Compound, Space group, Case, Method, "Dimensionless figure of merit at 600 K, optimised over electron concentration, with the phonon thermal conductivity scaled from 300 K"
BaCu₂GeS₄, "P3₁21, No. 152", -, "derived from AMSET without the carriers' screening of phonons (r²SCAN's bands fitted to HSE06's, with spin-orbit coupling), and from the phonons' Boltzmann equation (r²SCAN)", 0.411
Mg₂SeS, "Pna2₁, No. 33", temperature: 300, "derived from AMSET without the carriers' screening of phonons (r²SCAN's bands fitted to HSE06's, with spin-orbit coupling), and from the phonons' Boltzmann equation (r²SCAN)", 0.0305
Al2BiAs, I-42d, -, "derived from AMSET without the carriers' screening of phonons (r²SCAN's bands fitted to HSE06's, with spin-orbit coupling), and from the phonons' Boltzmann equation (r²SCAN+rVV10)", 0.213
β-NaGaO₂, -, -, "derived from AMSET without the carriers' screening of phonons (r²SCAN's bands fitted to HSE06's, with spin-orbit coupling), and from the phonons' Boltzmann equation (r²SCAN)", 0.0215
AgHg2AlTe4, I-42m, -, "derived from AMSET without the carriers' screening of phonons (r²SCAN's bands fitted to HSE06's, with spin-orbit coupling), and from the phonons' Boltzmann equation (r²SCAN+rVV10)", 0.569
LiAlTe₂ (lithium aluminum telluride), "I4̄2d, No. 122", -, "derived from AMSET without the carriers' screening of phonons (r²SCAN's bands fitted to HSE06's, with spin-orbit coupling), and from the phonons' Boltzmann equation (r²SCAN+rVV10)", 0.228
MgCdTeSe, R3m, -, "derived from AMSET without the carriers' screening of phonons (r²SCAN's bands fitted to HSE06's, with spin-orbit coupling), and from the phonons' Boltzmann equation (r²SCAN+rVV10)", 0.078
Hf₂ZrN₄ (hafnium zirconium nitride), "C2/m, No. 12", temperature: 300, "derived from AMSET without the carriers' screening of phonons (r²SCAN's bands fitted to HSE06's, with spin-orbit coupling), and from the phonons' Boltzmann equation (r²SCAN)", 0.063
spinel ZnIn₂O₄, "Fd3̄m, No. 227", -, "derived from AMSET without the carriers' screening of phonons (r²SCAN's bands fitted to HSE06's, with spin-orbit coupling), and from the phonons' Boltzmann equation (r²SCAN)", 0.015
YCuTe₂ (yttrium copper telluride), "P2/m, No. 10", -, "derived from AMSET without the carriers' screening of phonons (r²SCAN's bands fitted to HSE06's, with spin-orbit coupling), and from the phonons' Boltzmann equation (r²SCAN+rVV10)", 0.277
Cu₂InAlSe₂S₂, "P1, No. 1", -, "derived from AMSET without the carriers' screening of phonons (r²SCAN's bands fitted to HSE06's, with spin-orbit coupling), and from the phonons' Boltzmann equation (r²SCAN)", 0.144
BaSnS2, P21/c, -, "derived from AMSET without the carriers' screening of phonons (r²SCAN's bands fitted to HSE06's, with spin-orbit coupling), and from the phonons' Boltzmann equation (r²SCAN+rVV10)", 0.492
wurtzite MgSe, "P6₃mc, No. 186", -, "derived from AMSET without the carriers' screening of phonons (r²SCAN's bands fitted to HSE06's, with spin-orbit coupling), and from the phonons' Boltzmann equation (r²SCAN+rVV10)", 0.0179
MgHg₂Te₃ (magnesium mercury telluride), "Imm2, No. 44", temperature: 300, "derived from AMSET without the carriers' screening of phonons (r²SCAN's bands fitted to HSE06's, with spin-orbit coupling), and from the phonons' Boltzmann equation (r²SCAN+rVV10)", 0.525
CsAl(SeO₄)₂, "P3̄, No. 147", -, "derived from AMSET without the carriers' screening of phonons (r²SCAN's bands fitted to HSE06's, with spin-orbit coupling), and from the phonons' Boltzmann equation (r²SCAN)", 0.056
MgCd₂S₃ (magnesium cadmium sulfide), "Cmc2₁, No. 36", -, "derived from AMSET without the carriers' screening of phonons (r²SCAN's bands fitted to HSE06's, with spin-orbit coupling), and from the phonons' Boltzmann equation (r²SCAN+rVV10)", 0.064
ScRhTe, F-43m, -, "derived from AMSET without the carriers' screening of phonons (r²SCAN's bands fitted to HSE06's, with spin-orbit coupling), and from the phonons' Boltzmann equation (r²SCAN)", 0.459
Ag2MgSiTe4, I-42m, -, "derived from AMSET without the carriers' screening of phonons (r²SCAN's bands fitted to HSE06's, with spin-orbit coupling), and from the phonons' Boltzmann equation (r²SCAN+rVV10)", 0.7
SrBi₂Te₄ (strontium bismuth telluride), "R3̄m, No. 166", -, "derived from AMSET without the carriers' screening of phonons (r²SCAN's bands fitted to HSE06's, with spin-orbit coupling), and from the phonons' Boltzmann equation (r²SCAN+rVV10)", 0.177
K₂AuP (potassium gold phosphide), "Cmcm, No. 63", -, "derived from AMSET without the carriers' screening of phonons (r²SCAN's bands fitted to HSE06's, with spin-orbit coupling), and from the phonons' Boltzmann equation (r²SCAN)", 0.313
chalcopyrite CuGaS₂, "I4̄2d, No. 122", temperature: 300, "derived from AMSET without the carriers' screening of phonons (r²SCAN's bands fitted to HSE06's, with spin-orbit coupling), and from the phonons' Boltzmann equation (r²SCAN+rVV10)", 0.064
MgCdSe₂ (magnesium cadmium selenide), "P4̄m2, No. 115", -, "derived from AMSET without the carriers' screening of phonons (r²SCAN's bands fitted to HSE06's, with spin-orbit coupling), and from the phonons' Boltzmann equation (r²SCAN)", 0.058
Zn₃BeS₄ (zinc beryllium sulfide), "I4̄2m, No. 121", "temperature: 600, bands: hse06, carriers: electrons, doping: 19", "derived from AMSET without the carriers' screening of phonons (r²SCAN's bands fitted to HSE06's, with spin-orbit coupling), and from the phonons' Boltzmann equation (r²SCAN+rVV10)", 0.059
tetragonal SrWO₄, -, -, "derived from AMSET without the carriers' screening of phonons (r²SCAN's bands fitted to HSE06's, with spin-orbit coupling), and from the phonons' Boltzmann equation (r²SCAN+U)", 0.0592
Mg₅SeS₄, "I4/mmm, No. 139", -, "derived from AMSET without the carriers' screening of phonons (r²SCAN's bands fitted to HSE06's, with spin-orbit coupling), and from the phonons' Boltzmann equation (r²SCAN+rVV10)", 0.078
SrBi₂Se₄ (strontium bismuth selenide), "R3̄m, No. 166", -, "derived from AMSET without the carriers' screening of phonons (r²SCAN's bands fitted to HSE06's, with spin-orbit coupling), and from the phonons' Boltzmann equation (r²SCAN+rVV10)", 0.122
Be₂GeSiP₄, "I4̄, No. 82", -, "derived from AMSET without the carriers' screening of phonons (r²SCAN's bands fitted to HSE06's, with spin-orbit coupling), and from the phonons' Boltzmann equation (r²SCAN)", 0.0361
CuBeGaSe3, Cm, -, "derived from AMSET without the carriers' screening of phonons (r²SCAN's bands fitted to HSE06's, with spin-orbit coupling), and from the phonons' Boltzmann equation (r²SCAN+rVV10)", 0.128
MgHgCd₂S₄ (magnesium mercury cadmium sulfide), "I4̄2m, No. 121", -, "derived from AMSET without the carriers' screening of phonons (r²SCAN's bands fitted to HSE06's, with spin-orbit coupling), and from the phonons' Boltzmann equation (r²SCAN+rVV10)", 0.178
ZrSnSe₄ (zirconium tin selenide), "Imm2, No. 44", -, "derived from AMSET without the carriers' screening of phonons (r²SCAN's bands fitted to HSE06's, with spin-orbit coupling), and from the phonons' Boltzmann equation (r²SCAN+rVV10)", 0.694
BaLaCuS₃ (barium lanthanum copper sulfide), "Pnma, No. 62", -, "derived from AMSET without the carriers' screening of phonons (r²SCAN's bands fitted to HSE06's, with spin-orbit coupling), and from the phonons' Boltzmann equation (r²SCAN)", 0.173
orthorhombic GeS, -, -, "derived from AMSET without the carriers' screening of phonons (r²SCAN's bands fitted to HSE06's, with spin-orbit coupling), and from the phonons' Boltzmann equation (r²SCAN+rVV10)", 0.5